First-principles data

When C10H9Cl2NO3 (P-1, triclinic) is calculated with r2SCAN+rVV10, the energy separation ΔE to the next valence band is 0.22 eV.

When C6H4BrNO2Pb (C2/c, monoclinic) is calculated with r2SCAN+rVV10, the energy separation ΔE to the next valence band is 0.11 eV.

When TaVIr2Ge2 (Pm, monoclinic) is calculated with r2SCAN meta-GGA, the energy separation ΔE to the next valence band is 0.01 eV.

When LiCaBiF6 (P-31c, trigonal) is calculated with r2SCAN meta-GGA, the energy separation ΔE to the next valence band is 0.29 eV.

We ran r2SCAN+rVV10 on SrSnOTe (Pnma, orthorhombic) and found that its energy separation ΔE to the next valence band is 0.13 eV.

We ran r2SCAN meta-GGA on SrTiV2O8 (P-3m1, trigonal) and found that its energy separation ΔE to the next valence band is 0.20 eV.

We ran r2SCAN meta-GGA on YGG (yttrium gallium garnet) and found that its energy separation ΔE to the next valence band is 0.00 eV.

We ran r2SCAN meta-GGA on Y3Ga3Al2O12 (Ia-3d) and found that its energy separation ΔE to the next valence band is 0.00 eV.

We ran r2SCAN meta-GGA on YAcGeO5 (C2/c, monoclinic) and found that its energy separation ΔE to the next valence band is 0.16 eV.

When C28H18Cl6 (P-1, triclinic) is calculated with r2SCAN+rVV10, the energy separation ΔE to the next valence band is 0.18 eV.

When Rb3Pm2ErS6 (C2/m) is calculated with r2SCAN+rVV10, the energy separation ΔE to the next valence band is 0.00 eV.

We ran r2SCAN meta-GGA on CsSiH5 (Imma, orthorhombic) and found that its energy separation ΔE to the next valence band is 0.24 eV.

When alpha-indium iodate is calculated with r2SCAN meta-GGA, the energy separation ΔE to the next valence band is 0.00 eV.

When CsK2Cu3P2 (R-3m, rhombohedral) is calculated with r2SCAN+rVV10, the energy separation ΔE to the next valence band is 0.00 eV.

When Li3BiS3 (R-3, rhombohedral) is calculated with r2SCAN meta-GGA, the energy separation ΔE to the next valence band is 0.62 eV.

When silver chromate (Fd-3m, cubic) is calculated with r2SCAN meta-GGA, the energy separation ΔE to the next valence band is 0.00 eV.

When NH4ScAs2O7 (P21/c) is calculated with r2SCAN meta-GGA, the energy separation ΔE to the next valence band is 0.00 eV.

When K2ZnSnBr6 (R3, rhombohedral) is calculated with r2SCAN+rVV10, the energy separation ΔE to the next valence band is 1.11 eV.

We ran r2SCAN+rVV10 on C28H16N4O2S2 (P-1, triclinic) and found that its energy separation ΔE to the next valence band is 0.13 eV.

We ran r2SCAN meta-GGA on RuP3 (P-1) and found that its energy separation ΔE to the next valence band is 0.18 eV.

When cubic cesium tin iodide (Pm-3m, cubic) is calculated with r2SCAN+rVV10, the energy separation ΔE to the next valence band is 2.11 eV.

We ran r2SCAN meta-GGA on hydroboracite (CaMgB6O8(OH)6·3H2O) and found that its energy separation ΔE to the next valence band is 0.05 eV.

We ran r2SCAN meta-GGA on ordered In0.5Al0.5F2 (P4/mmm, tetragonal) and found that its energy separation ΔE to the next valence band is 2.47 eV.

We ran r2SCAN+rVV10 on K3NdP2S8 (P21/c, monoclinic) and found that its energy separation ΔE to the next valence band is 0.00 eV.